Simulation summary

1. gas-phase reaction BCl2(StBu) → BCl2(SH) + Me2C=CH2: CCSD(T)//PBE0-D3(BJ) (remark: not checked against measurements) single-step barrier height in enthalpy at 298 K 226.2 kJ/mol
2. the gas-phase ligand exchange WCl6 + Si2H6 → WHCl5 + SiH3SiH2Cl: PBE0-D3(BJ)//ωB97X-D3(BJ) (remark: not checked against measurements; part of the path wasn't followed, so the barrier may be higher) enthalpic barrier at 298 K from infinitely separated reactants along the singlet reaction path 79.9 kJ/mol
3. the gas-phase insertion SiBr4 + SiH2 → SiH2BrSiBr3: PW6B95-D3(BJ)//ωB97X-D3(BJ) (remark: the same calculation in ωB97M-V missed its lab check on activation energies) enthalpic barrier at 298 K from infinitely separated reactants along the singlet reaction path -30.9 kJ/mol
4. gas-phase reaction TeH(tBu) → TeH2 + Me2C=CH2: ωB97M(2)//PBE0-D3(BJ) (remark: not checked against measurements) single-step barrier height in enthalpy at 298 K 220.3 kJ/mol
5. gas-phase reaction SnMe3(NMe2) → SnHMe3 + MeN=CH2: CCSD(T)//PBE0-D3(BJ) (remark: not checked against measurements) single-step barrier height in enthalpy at 298 K 256.8 kJ/mol
6. the gas-phase reaction Pb(OMe)4 → PbH(OMe)3 + HCHO: CCSD(T)//PBE0-D3(BJ) (remark: not checked against measurements) single-step barrier height in enthalpy at 298 K 190.2 kJ/mol
7. gas-phase reaction SiCl(CH3)3 + cyclo[OSiH2OSiH2] → Si(CH3)3(OSiH2OSiH2Cl), second reactant: a molecular model of a siloxane ring of two Si; surface modeled: silica: r2SCAN-D4//ωB97X-D3(BJ) (remark: not checked against measurements) enthalpic barrier at 298 K from infinitely separated reactants along the singlet reaction path 67.4 kJ/mol
8. gas-phase reaction Ru(EtCp)Me(CO)2 + NH3 → Ru(EtCp)(NH2)(CO)2 + CH4: ωB97M(2)//PBE0-D3(BJ) (remark: not checked against measurements; the barrier from the reactants' complex may be much higher) HTS − ΣH(separated reactants) at 298 K, one step 244.9 kJ/mol
9. gas-phase reaction GaMe2(OMe) → GaHMe2 + HCHO: CCSD(T)//PBE0-D3(BJ) (remark: not checked against measurements; the saddle lies below the separated products) single-step barrier height in enthalpy at 298 K 151.5 kJ/mol
10. gas-phase abstraction reaction of SiH₂Cl₂ with SiH₃ to give SiH₂Cl and SiH₃Cl: CCSD(T)//ωB97X-D3(BJ) (remark: the same calculation in ωB97M-V missed its lab check on activation energies) ΔH‡(298 K) relative to separated reactants on the doublet surface 82.8 kJ/mol
11. the gas-phase reaction SiH2Me2 + HF → SiHMe2F + H2: ωB97M(2)//PBE0-D3(BJ) (remark: not checked against measurements; the barrier from the reactants' complex may be much higher) HTS − ΣH(separated reactants) at 298 K, one step 119.8 kJ/mol
12. the gas-phase reaction Rh(MeCp)(chd) + H2 → RhH(chd) + MeCpH, chd: 1,3-cyclohexadiene: CCSD(T)//PBE0-D3(BJ) (remark: not checked against measurements; the saddle lies below the separated products; oxidative addition wasn't searched) HTS − ΣH(separated reactants) at 298 K, one step 182.6 kJ/mol
13. the gas-phase ligand exchange SiHCl3 + SiH2Cl2 → SiCl4 + SiH3Cl: PW6B95-D3(BJ)//ωB97X-D3(BJ) (remark: not checked against measurements) enthalpic barrier at 298 K from infinitely separated reactants along the singlet reaction path 175.5 kJ/mol
14. gas-phase reaction CH3CH2NHCH3 → CH3NH2 + C2H4: CCSD(T)//PBE0-D3(BJ) (remark: the same calculation in ωB97M-V missed its lab check on main-group barriers) activation enthalpy of an individual reaction step at 298 K 275.8 kJ/mol
15. gas-phase reaction Hf(CH3O)(MeCp)2(CH3) + cyclo[NHSiH2NHSiH2] → Hf(cyclo[NSiH2NHSiH2])(CH3O)(MeCp)2 + CH4, second reactant: a molecular model of a silazane ring of two Si; surface modeled: silicon nitride: PBE0-D3(BJ)//ωB97X-D3(BJ) (remark: not checked against measurements; a structure keeps a stray imaginary mode) enthalpic barrier at 298 K from infinitely separated reactants along the singlet reaction path 52.5 kJ/mol
16. the gas-phase reaction PtCp2 + H2O → PtCp(OH) + CpH: ωB97M(2)//PBE0-D3(BJ) (remark: not checked against measurements; the saddle lies below the separated products; the barrier from the reactants' complex may be much higher) HTS − ΣH(separated reactants) at 298 K, one step 60.2 kJ/mol
17. gas-phase reaction W(NtBu)2(NMe2)2 + H2 → W(NtBu)2H(NMe2) + HNMe2: ωB97M-V//PBE0-D3(BJ) (remark: not checked against measurements) HTS − ΣH(separated reactants) at 298 K, one step 136.9 kJ/mol, one-step Gibbs activation energy at 298 K and 1 bar with respect to the free reactants 173 kJ/mol, one-step Gibbs activation energy at 500 K and 1 bar with respect to the free reactants 198 kJ/mol, one-step Gibbs activation energy at 700 K and 1 bar with respect to the free reactants 224 kJ/mol
18. the gas-phase reaction Sn(OEt)4 → Sn(OH)(OEt)3 + C2H4: ωB97M-V//PBE0-D3(BJ) (remark: not checked against measurements) single-step barrier height in enthalpy at 298 K 253.1 kJ/mol, Gibbs free energy of activation at 298 K and 1 bar (one step) 249 kJ/mol, Gibbs free energy of activation at 500 K and 1 bar (one step) 245 kJ/mol, Gibbs free energy of activation at 700 K and 1 bar (one step) 242 kJ/mol
19. gas-phase reaction AlI3 + H2O → AlI2(OH) + HI: ωB97M(2)//PBE0-D3(BJ) (remark: not checked against measurements; the saddle lies below the separated products; the reactants first form a complex; the barrier from the reactants' complex may be much higher) HTS − ΣH(separated reactants) at 298 K, one step -1.6 kJ/mol
20. gas-phase reaction HCl + cyclo[OSiH2OSiH2OSiH2OSiH2] → HOSiH2OSiH2OSiH2OSiH2Cl, second reactant: a molecular model of a siloxane ring of four Si; surface modeled: silica: r2SCAN-D4//ωB97X-D3(BJ) (remark: not checked against measurements; part of the path wasn't followed, so the barrier may be higher) enthalpic barrier at 298 K from infinitely separated reactants along the singlet reaction path 72.3 kJ/mol
21. gas-phase reaction Al(CH3CH(CH2)CH3)2Cp → Al(CH3CH(CH2)CH3)(CH3)Cp + CH3CHCH2: optB88-vdW//PBE0-D3(BJ) (remark: the same calculation in ωB97M-V missed its lab check on main-group barriers; a bond opens before this saddle, over an unknown barrier) activation enthalpy of an individual reaction step at 298 K 148.8 kJ/mol
22. gas-phase reaction SiMe3(NHiPr) → SiHMe3 + HN=CMe2: ωB97M(2)//PBE0-D3(BJ) (remark: not checked against measurements) single-step barrier height in enthalpy at 298 K 317.2 kJ/mol
23. gas-phase reaction AlMe3 + H2S → AlMe2(SH) + CH4: CCSD(T)//PBE0-D3(BJ) (remark: not checked against measurements; the barrier from the reactants' complex may be much higher) HTS − ΣH(separated reactants) at 298 K, one step 23.0 kJ/mol
24. gas-phase reaction Al(OtBu)3 + H2S → Al(OtBu)2(SH) + tBuOH: ωB97M(2)//PBE0-D3(BJ) (remark: not checked against measurements; the saddle lies below the separated products; the reactants first form a complex; the barrier from the reactants' complex may be much higher) HTS − ΣH(separated reactants) at 298 K, one step -21.1 kJ/mol